PBEsol gives Sc2SrSnO6 in R3 an electron effective mass of 0.52 electron masses. BEEF-vdW gives In2AlGaSe4 in P1 a volume of 30.4 Å³ per atom. PBEsol gives BaMgRh2N2 in P4/mmm (on the lattice of CaMgRh2N2) a lowest optical phonon at the zone centre (negative if imaginary) of -71.50 cm⁻¹. PBEsol predicts that Br1 Cl5 Cs2 Ge1 in I4mm (+1.6% uniaxial strain along [110], other dimensions held) has an energy relative to the unstrained cell of 0.418 meV/atom and a uniaxial stress, positive in tension of 0.271 GPa. GAM predicts that Ag2 Cl3 Rb1 in Immm has a calculated smallest direct gap of 2.589 eV. LDA gives Se1 Te1 Zn2 in R3̄m a volume of 20.1 Å³ per atom. r2SCAN predicts that VSn3 in I4/mmm has a formation energy of 0.31 eV per atom. PET-MAD-S 1.6+D3(BJ) (machine-learned potential) predicts that Hf2 Pt1 S4 Se2 in C2/m has a lowest optical phonon at the zone centre (negative if imaginary) of 42.15 cm⁻¹. LDA (VWN) predicts that LiLaSTe in P3m1 has an electron effective mass of 0.97 electron masses. PBEsol predicts that Ba5 Mg1 in P4/mmm has a bulk modulus of 10 GPa. r²SCAN+D3(BJ)-ATM predicts that Ba2 Cu2 S1 Se1 Te1 in Cm has a volume of 25.7 Å³ per atom. LDA gives Ca1 Mg1 Se3 Sr1 in C2/c a volume of 24.4 Å³ per atom.